Calculated properties

| formula | symmetry | functional | lowest zone-center optical phonon frequency (negative if imaginary) [cm⁻¹] |
|---|---|---|---|
| SnGeBi2Se5 | Cm, #8 | PBEsol | -50.46 |
| Y2Pt6Si | R-3m, #166 | PBEsol | 55.78 |